Relaxed structures from a DFT study of V on Al's site at the threading edge (a-type) dislocation in AlN (P63mc)

They can include metastable forms and reference structures, such as a clean host or a free molecule. Learned potentials proposed many of the starting structures, and made any amorphous part.

The defect in the dipole's cell (Al339N340V, charge -2, net moment 2 μB), relaxed in r2SCAN:
680
Lattice="26.4386 0 -0.0002 1.6211 26.9622 -0.0001 0 0 9.9566" pbc="T T T"
Al 20.355 21.857 0.012
Al 24.065 21.885 0.02
N 6.082 8.859 1.845
N 8.979 9.053 1.827
N 22.164 16.236 1.842
N 20.831 19.05 1.804
N 23.5 19.059 1.799
N 18.968 0.172 1.9
N 22.221 0.166 1.899
N 15.682 0.298 1.901
N 25.514 0.276 1.899
N 2.392 0.439 1.898
N 12.362 0.498 1.905
N 5.722 0.623 1.9
N 9.039 0.705 1.906
N 20.613 2.818 1.896
N 23.829 2.845 1.896
N 17.401 2.87 1.898
N 0.647 2.955 1.896
N 14.15 3.003 1.9
N 3.947 3.126 1.898
N 10.806 3.275 1.906
N 7.315 3.362 1.906
N 19.076 5.514 1.892
N 22.211 5.492 1.891
N 25.366 5.548 1.892
N 15.954 5.609 1.893
N 2.104 5.686 1.894
N 12.863 5.771 1.875
N 5.29 5.911 1.896
N 8.336 6.423 1.854
N 20.661 8.195 1.884
N 23.704 8.209 1.883
N 17.631 8.274 1.884
N 26.727 8.321 1.882
N 14.638 8.428 1.883
N 3.248 8.529 1.876
N 11.701 8.625 1.874
N 19.188 10.946 1.876
N 22.167 10.895 1.874
N 25.14 10.977 1.876
N 16.24 11.11 1.88
N 1.631 11.184 1.878
N 13.316 11.304 1.879
N 4.52 11.457 1.869
N 7.453 11.65 1.856
N 10.462 11.596 1.86
N 20.687 13.602 1.863
N 23.637 13.619 1.863
N 17.768 13.783 1.874
N 26.549 13.836 1.874
N 14.855 13.994 1.88
N 3.013 14.093 1.877
N 11.95 14.216 1.875
N 5.96 14.279 1.873
N 8.965 14.316 1.872
N 19.286 16.427 1.861
N 25.041 16.463 1.863
N 1.494 16.738 1.877
N 16.395 16.676 1.878
N 4.451 16.923 1.88
N 13.466 16.871 1.881
N 7.46 17.004 1.88
N 10.479 16.984 1.88
N 18.031 19.337 1.875
N 26.312 19.368 1.876
N 2.85 19.546 1.882
N 15.078 19.517 1.882
N 12.05 19.638 1.886
N 5.904 19.657 1.885
N 8.982 19.688 1.886
N 20.217 21.886 1.866
N 24.166 21.892 1.868
N 17.006 22.057 1.898
N 27.391 22.068 1.897
N 4.194 22.235 1.894
N 13.78 22.236 1.895
N 7.403 22.331 1.894
N 10.589 22.331 1.894
N 22.202 24.432 1.903
N 18.859 24.573 1.907
N 25.552 24.57 1.906
N 2.439 24.736 1.898
N 15.543 24.756 1.9
N 5.741 24.902 1.897
N 12.255 24.938 1.9
N 9.009 24.994 1.899
V 22.177 20.734 2.198
Al 22.17 17.997 2.436
Al 18.993 1.974 2.478
Al 22.221 1.966 2.477
Al 15.74 2.093 2.479
Al 25.479 2.067 2.478
Al 2.336 2.23 2.477
Al 12.431 2.307 2.482
Al 5.682 2.434 2.473
Al 9.058 2.554 2.473
Al 20.633 4.614 2.48
Al 23.8 4.64 2.48
Al 0.554 4.747 2.479
Al 17.48 4.668 2.481
Al 14.332 4.795 2.486
Al 3.776 4.918 2.477
Al 11.199 5.066 2.546
Al 7.07 5.194 2.468
Al 19.119 7.309 2.482
Al 22.186 7.285 2.482
Al 25.254 7.342 2.482
Al 16.076 7.406 2.482
Al 1.851 7.476 2.482
Al 13.073 7.556 2.475
Al 4.814 7.684 2.475
Al 10.136 7.669 2.456
Al 7.603 8.038 2.459
Al 20.663 9.982 2.479
Al 23.676 9.997 2.48
Al 17.666 10.065 2.48
Al 26.666 10.113 2.48
Al 14.71 10.222 2.478
Al 3.167 10.323 2.477
Al 11.78 10.409 2.472
Al 6.049 10.61 2.473
Al 8.948 10.749 2.462
Al 19.184 12.728 2.476
Al 22.167 12.673 2.474
Al 25.147 12.76 2.476
Al 16.251 12.903 2.477
Al 1.634 12.978 2.477
Al 13.332 13.101 2.476
Al 4.538 13.232 2.478
Al 10.435 13.345 2.479
Al 7.471 13.397 2.478
Al 20.682 15.37 2.466
Al 23.654 15.387 2.467
Al 17.777 15.573 2.474
Al 26.556 15.626 2.474
Al 14.874 15.794 2.477
Al 3.021 15.881 2.479
Al 11.945 15.992 2.48
Al 5.973 16.05 2.481
Al 8.965 16.085 2.481
Al 19.381 18.217 2.458
Al 24.957 18.253 2.461
Al 1.406 18.531 2.477
Al 16.506 18.477 2.475
Al 4.401 18.707 2.479
Al 13.535 18.659 2.479
Al 7.449 18.785 2.48
Al 10.505 18.767 2.48
Al 18.598 21.084 2.452
Al 25.791 21.113 2.458
Al 2.615 21.32 2.471
Al 15.346 21.294 2.469
Al 5.821 21.441 2.475
Al 12.161 21.425 2.475
Al 8.996 21.475 2.476
Al 20.492 23.609 2.464
Al 23.907 23.617 2.467
Al 17.159 23.842 2.469
Al 27.252 23.846 2.47
Al 4.125 24.02 2.474
Al 13.862 24.03 2.474
Al 7.392 24.126 2.475
Al 10.621 24.127 2.476
Al 22.21 26.249 2.471
Al 18.918 26.36 2.478
Al 25.508 26.354 2.477
Al 2.388 26.523 2.476
Al 15.604 26.553 2.477
Al 5.715 26.699 2.474
Al 9.017 26.807 2.473
Al 12.285 26.75 2.475
N 7.537 8.014 4.322
N 6.044 10.602 4.347
N 8.926 10.768 4.319
N 20.673 15.334 4.341
N 23.669 15.352 4.342
N 22.172 17.916 4.298
N 19.394 18.189 4.342
N 24.943 18.236 4.346
N 18.995 1.993 4.387
N 22.225 1.987 4.386
N 15.746 2.108 4.389
N 25.479 2.089 4.386
N 2.334 2.258 4.386
N 12.451 2.283 4.39
N 5.681 2.461 4.392
N 9.049 2.557 4.397
N 20.635 4.623 4.381
N 17.482 4.676 4.382
N 23.8 4.652 4.381
N 0.551 4.759 4.381
N 14.331 4.804 4.385
N 3.779 4.933 4.384
N 11.195 4.963 4.378
N 7.104 5.197 4.394
N 19.12 7.305 4.374
N 22.185 7.283 4.374
N 25.248 7.338 4.372
N 16.079 7.399 4.373
N 1.833 7.464 4.368
N 13.084 7.544 4.363
N 4.775 7.663 4.356
N 10.092 7.726 4.372
N 20.662 9.97 4.367
N 23.679 9.984 4.367
N 17.661 10.05 4.368
N 26.672 10.096 4.367
N 14.708 10.205 4.367
N 3.17 10.304 4.366
N 11.769 10.387 4.371
N 19.174 12.706 4.36
N 22.169 12.653 4.358
N 25.162 12.738 4.361
N 16.241 12.883 4.367
N 1.648 12.959 4.367
N 13.319 13.079 4.37
N 4.549 13.218 4.362
N 10.424 13.334 4.357
N 7.47 13.394 4.352
N 17.771 15.553 4.36
N 26.565 15.609 4.362
N 14.866 15.773 4.37
N 3.03 15.865 4.368
N 5.977 16.044 4.366
N 11.937 15.979 4.368
N 8.963 16.079 4.366
N 1.397 18.517 4.37
N 16.516 18.457 4.369
N 13.538 18.649 4.376
N 4.398 18.703 4.375
N 7.448 18.784 4.375
N 10.505 18.764 4.375
N 18.642 21.075 4.404
N 25.753 21.115 4.403
N 2.602 21.331 4.388
N 15.362 21.298 4.39
N 12.165 21.43 4.385
N 5.818 21.452 4.384
N 8.995 21.482 4.383
N 20.522 23.645 4.395
N 23.885 23.655 4.395
N 17.164 23.859 4.388
N 27.251 23.872 4.387
N 4.126 24.044 4.387
N 13.861 24.045 4.389
N 7.392 24.142 4.387
N 10.618 24.139 4.386
N 22.214 26.282 4.389
N 18.924 26.375 4.394
N 25.507 26.373 4.392
N 2.39 26.552 4.388
N 15.61 26.563 4.39
N 5.716 26.726 4.389
N 9.014 26.822 4.39
N 12.279 26.762 4.393
N 22.188 20.729 4.665
Al 10.833 3.278 4.937
Al 12.759 5.764 4.935
Al 5.328 5.933 4.944
Al 8.512 6.503 4.918
Al 11.643 8.548 4.947
Al 6.075 8.834 4.95
Al 8.923 9.048 4.927
Al 22.165 16.218 4.944
Al 18.966 0.189 4.964
Al 22.222 0.183 4.964
Al 15.685 0.314 4.965
Al 25.511 0.294 4.965
Al 2.394 0.469 4.964
Al 12.37 0.508 4.96
Al 5.728 0.654 4.962
Al 9.038 0.723 4.959
Al 20.611 2.83 4.965
Al 17.396 2.885 4.964
Al 23.829 2.861 4.964
Al 0.647 2.975 4.962
Al 14.14 3.024 4.956
Al 3.953 3.155 4.959
Al 7.336 3.392 4.952
Al 19.069 5.518 4.966
Al 22.208 5.498 4.966
Al 15.933 5.612 4.961
Al 25.365 5.556 4.963
Al 2.109 5.694 4.958
Al 20.656 8.19 4.968
Al 23.703 8.205 4.968
Al 17.62 8.264 4.967
Al 26.727 8.312 4.967
Al 14.615 8.407 4.962
Al 3.247 8.509 4.965
Al 19.179 10.934 4.968
Al 22.166 10.886 4.968
Al 25.148 10.966 4.968
Al 16.226 11.089 4.966
Al 1.642 11.167 4.967
Al 13.296 11.267 4.963
Al 4.532 11.436 4.964
Al 7.452 11.636 4.958
Al 10.439 11.561 4.96
Al 20.683 13.588 4.964
Al 23.645 13.606 4.965
Al 17.76 13.767 4.965
Al 26.558 13.824 4.966
Al 14.842 13.968 4.967
Al 3.027 14.075 4.967
Al 11.936 14.19 4.968
Al 5.968 14.266 4.967
Al 8.962 14.3 4.965
Al 19.3 16.419 4.957
Al 25.026 16.461 4.958
Al 1.492 16.724 4.969
Al 16.399 16.657 4.967
Al 4.452 16.912 4.971
Al 13.464 16.852 4.971
Al 7.46 16.995 4.97
Al 10.478 16.972 4.971
Al 20.913 19.037 4.974
Al 23.408 19.066 4.977
Al 18.089 19.311 4.967
Al 26.257 19.351 4.969
Al 2.825 19.541 4.974
Al 15.106 19.504 4.973
Al 12.06 19.633 4.972
Al 5.896 19.657 4.972
Al 8.983 19.687 4.972
Al 20.445 21.842 4.996
Al 23.957 21.858 5.004
Al 17.056 22.065 4.969
Al 27.347 22.082 4.971
Al 4.181 22.25 4.969
Al 13.796 22.245 4.969
Al 7.402 22.344 4.969
Al 10.594 22.34 4.969
Al 22.203 24.462 4.96
Al 18.88 24.562 4.964
Al 25.533 24.563 4.965
Al 2.432 24.758 4.966
Al 15.555 24.768 4.966
Al 5.741 24.926 4.966
Al 9.011 25.012 4.965
Al 12.257 24.954 4.966
N 11.665 8.594 6.849
N 6.074 8.859 6.818
N 8.932 9.107 6.793
N 4.517 11.457 6.848
N 10.457 11.6 6.839
N 7.441 11.666 6.832
N 20.687 13.6 6.84
N 23.637 13.617 6.841
N 22.163 16.224 6.803
N 19.297 16.435 6.837
N 25.026 16.474 6.838
N 20.865 19.094 6.831
N 23.456 19.113 6.838
N 18.046 19.333 6.845
N 26.295 19.368 6.846
N 18.968 0.171 6.878
N 22.221 0.164 6.878
N 15.685 0.289 6.88
N 25.511 0.27 6.877
N 2.393 0.439 6.876
N 12.369 0.468 6.877
N 5.725 0.624 6.879
N 9.037 0.691 6.884
N 20.612 2.817 6.874
N 23.829 2.844 6.874
N 17.397 2.87 6.876
N 0.648 2.954 6.875
N 14.141 2.999 6.878
N 3.955 3.129 6.875
N 10.816 3.199 6.867
N 7.337 3.36 6.882
N 19.07 5.514 6.87
N 22.21 5.492 6.87
N 25.368 5.548 6.871
N 15.935 5.612 6.869
N 2.116 5.687 6.873
N 12.793 5.777 6.855
N 5.338 5.924 6.874
N 8.519 6.428 6.857
N 20.658 8.194 6.862
N 23.704 8.208 6.862
N 17.624 8.274 6.863
N 26.728 8.321 6.861
N 14.621 8.425 6.86
N 3.249 8.529 6.855
N 19.186 10.945 6.854
N 22.166 10.894 6.852
N 25.139 10.977 6.853
N 16.238 11.109 6.858
N 1.629 11.186 6.856
N 13.311 11.297 6.856
N 17.77 13.785 6.852
N 26.544 13.841 6.852
N 14.855 13.992 6.858
N 3.011 14.095 6.855
N 11.952 14.217 6.853
N 5.955 14.285 6.85
N 8.964 14.319 6.85
N 1.488 16.741 6.856
N 16.399 16.677 6.856
N 4.446 16.926 6.858
N 13.469 16.871 6.859
N 7.458 17.005 6.858
N 10.48 16.985 6.859
N 2.841 19.547 6.86
N 15.087 19.515 6.861
N 12.054 19.637 6.864
N 5.9 19.657 6.864
N 8.982 19.687 6.865
N 20.396 21.826 6.898
N 24.004 21.84 6.899
N 17.036 22.051 6.874
N 27.365 22.065 6.874
N 4.188 22.234 6.872
N 13.788 22.232 6.873
N 7.402 22.33 6.872
N 10.59 22.328 6.873
N 22.203 24.441 6.879
N 18.876 24.545 6.88
N 25.538 24.546 6.879
N 2.435 24.733 6.876
N 15.552 24.743 6.878
N 5.74 24.902 6.876
N 12.256 24.93 6.878
N 9.008 24.99 6.877
Al 22.16 20.642 7.272
Al 3.798 4.923 7.45
Al 7.135 5.194 7.433
Al 7.592 8.043 7.418
Al 11.773 10.412 7.447
Al 20.683 15.363 7.446
Al 23.652 15.382 7.446
Al 22.167 17.953 7.418
Al 19.39 18.22 7.437
Al 24.944 18.261 7.438
Al 18.628 21.069 7.421
Al 25.759 21.105 7.422
Al 2.604 21.32 7.447
Al 15.358 21.292 7.445
Al 20.516 23.618 7.447
Al 23.889 23.625 7.446
Al 18.991 1.974 7.456
Al 22.221 1.966 7.456
Al 15.741 2.088 7.458
Al 25.479 2.065 7.455
Al 2.339 2.232 7.454
Al 12.453 2.249 7.467
Al 5.688 2.438 7.451
Al 9.054 2.528 7.455
Al 20.631 4.614 7.458
Al 23.801 4.64 7.458
Al 0.559 4.747 7.457
Al 17.472 4.669 7.459
Al 14.323 4.795 7.46
Al 11.312 4.858 7.532
Al 19.116 7.309 7.46
Al 22.185 7.285 7.46
Al 25.254 7.341 7.46
Al 16.068 7.409 7.461
Al 1.852 7.476 7.461
Al 13.062 7.562 7.465
Al 4.814 7.687 7.457
Al 10.072 7.826 7.474
Al 20.662 9.982 7.458
Al 23.676 9.996 7.458
Al 17.665 10.065 7.459
Al 26.665 10.113 7.459
Al 14.709 10.222 7.458
Al 3.165 10.324 7.455
Al 6.047 10.613 7.45
Al 8.933 10.784 7.451
Al 19.184 12.727 7.455
Al 22.166 12.671 7.452
Al 25.146 12.759 7.455
Al 16.252 12.905 7.456
Al 1.631 12.981 7.455
Al 13.332 13.099 7.453
Al 4.536 13.233 7.456
Al 7.465 13.408 7.457
Al 10.436 13.351 7.457
Al 17.783 15.577 7.451
Al 26.547 15.632 7.451
Al 14.877 15.794 7.455
Al 3.016 15.883 7.457
Al 11.947 15.993 7.459
Al 5.97 16.055 7.46
Al 8.965 16.088 7.459
Al 1.395 18.533 7.456
Al 16.515 18.478 7.454
Al 4.395 18.709 7.458
Al 13.539 18.66 7.457
Al 7.448 18.786 7.458
Al 10.506 18.768 7.458
Al 5.818 21.441 7.453
Al 12.164 21.423 7.453
Al 8.995 21.474 7.455
Al 17.166 23.834 7.451
Al 27.247 23.843 7.451
Al 4.123 24.019 7.452
Al 13.865 24.025 7.452
Al 7.391 24.124 7.453
Al 10.62 24.124 7.454
Al 18.923 26.348 7.453
Al 22.211 26.255 7.453
Al 25.504 26.344 7.452
Al 2.388 26.522 7.454
Al 15.611 26.536 7.457
Al 5.715 26.7 7.452
Al 12.285 26.738 7.453
Al 9.015 26.8 7.452
N 11.208 4.967 9.309
N 7.09 5.192 9.347
N 1.834 7.464 9.346
N 13.087 7.548 9.34
N 4.777 7.663 9.338
N 10.105 7.731 9.341
N 7.538 8.026 9.272
N 17.661 10.049 9.346
N 20.662 9.97 9.345
N 23.68 9.984 9.345
N 26.673 10.096 9.345
N 14.708 10.205 9.346
N 3.17 10.304 9.344
N 11.772 10.389 9.339
N 6.044 10.601 9.324
N 8.928 10.762 9.307
N 19.173 12.704 9.339
N 22.169 12.651 9.336
N 25.163 12.736 9.339
N 16.24 12.883 9.344
N 1.649 12.958 9.344
N 13.319 13.079 9.347
N 4.549 13.218 9.34
N 10.424 13.333 9.334
N 7.47 13.393 9.332
N 20.672 15.329 9.321
N 23.67 15.347 9.322
N 17.77 15.55 9.337
N 26.567 15.606 9.338
N 14.865 15.773 9.348
N 3.031 15.865 9.346
N 5.978 16.043 9.345
N 11.937 15.979 9.346
N 8.963 16.078 9.344
N 22.17 17.883 9.262
N 19.379 18.178 9.307
N 24.961 18.223 9.308
N 1.399 18.517 9.348
N 16.514 18.457 9.348
N 18.995 1.992 9.365
N 22.225 1.986 9.364
N 15.746 2.11 9.364
N 25.479 2.09 9.363
N 2.334 2.258 9.363
N 12.448 2.289 9.373
N 5.679 2.461 9.368
N 9.048 2.563 9.378
N 20.635 4.622 9.359
N 17.481 4.676 9.358
N 23.8 4.651 9.358
N 0.55 4.759 9.357
N 14.331 4.806 9.351
N 3.775 4.931 9.354
N 19.12 7.305 9.352
N 22.185 7.283 9.352
N 25.248 7.337 9.35
N 16.079 7.399 9.35
N 13.537 18.649 9.353
N 4.399 18.703 9.352
N 7.448 18.784 9.353
N 10.505 18.764 9.353
N 22.154 20.691 9.444
N 18.616 21.07 9.352
N 25.777 21.109 9.353
N 2.606 21.331 9.363
N 15.358 21.299 9.364
N 12.164 21.43 9.362
N 5.819 21.452 9.362
N 8.995 21.482 9.361
N 20.515 23.656 9.365
N 23.895 23.668 9.364
N 17.163 23.86 9.369
N 27.252 23.873 9.367
N 4.127 24.044 9.365
N 13.86 24.046 9.367
N 7.393 24.143 9.365
N 10.618 24.14 9.365
N 22.214 26.28 9.37
N 18.922 26.376 9.366
N 25.509 26.377 9.365
N 2.391 26.553 9.365
N 15.607 26.566 9.369
N 5.716 26.726 9.367
N 9.015 26.823 9.369
N 12.28 26.765 9.37
Al 18.966 0.189 9.943
Al 22.222 0.183 9.943
Al 15.684 0.317 9.944
Al 25.512 0.296 9.943
Al 2.394 0.469 9.942
Al 12.368 0.513 9.95
Al 5.727 0.654 9.94
Al 9.04 0.726 9.941
Al 20.611 2.83 9.943
Al 17.397 2.885 9.942
Al 23.829 2.861 9.942
Al 0.646 2.976 9.94
Al 14.144 3.028 9.94
Al 3.95 3.155 9.936
Al 10.823 3.296 9.948
Al 7.327 3.394 9.935
Al 19.069 5.518 9.944
Al 22.208 5.497 9.944
Al 15.934 5.612 9.942
Al 25.364 5.555 9.941
Al 2.106 5.693 9.935
Al 12.772 5.772 9.933
Al 5.312 5.927 9.924
Al 8.426 6.5 9.925
Al 20.656 8.189 9.946
Al 23.703 8.204 9.946
Al 17.62 8.264 9.946
Al 26.727 8.312 9.946
Al 14.619 8.409 9.947
Al 3.246 8.51 9.944
Al 11.656 8.559 9.949
Al 6.079 8.834 9.933
Al 8.927 9.039 9.926
Al 19.179 10.932 9.947
Al 22.166 10.884 9.947
Al 25.148 10.964 9.947
Al 16.226 11.089 9.946
Al 1.643 11.166 9.945
Al 13.297 11.268 9.944
Al 4.533 11.436 9.942
Al 7.452 11.633 9.94
Al 10.442 11.56 9.941
Al 20.682 13.584 9.944
Al 23.646 13.601 9.945
Al 17.759 13.766 9.943
Al 26.559 13.822 9.943
Al 14.842 13.968 9.945
Al 3.027 14.075 9.945
Al 11.936 14.19 9.947
Al 5.968 14.265 9.946
Al 8.963 14.299 9.944
Al 22.165 16.204 9.942
Al 19.297 16.415 9.938
Al 25.03 16.455 9.94
Al 1.493 16.724 9.946
Al 16.399 16.657 9.944
Al 4.452 16.912 9.949
Al 13.464 16.852 9.949
Al 7.461 16.995 9.949
Al 10.478 16.972 9.949
Al 20.905 19.006 9.935
Al 23.417 19.025 9.932
Al 8.983 19.687 9.95
Al 17.044 22.064 9.948
Al 27.36 22.082 9.949
Al 13.794 22.246 9.947
Al 4.184 22.25 9.947
Al 7.402 22.344 9.947
Al 10.593 22.341 9.947
Al 22.202 24.455 9.947
Al 2.434 24.76 9.946
Al 15.552 24.772 9.947
Al 5.742 24.927 9.944
Al 9.011 25.013 9.944
Al 12.256 24.956 9.945
Al 18.087 19.309 9.951
Al 26.259 19.346 9.954
Al 2.827 19.541 9.952
Al 15.104 19.505 9.951
Al 12.06 19.633 9.95
Al 5.897 19.657 9.95
Al 18.876 24.571 9.953
Al 25.539 24.575 9.952
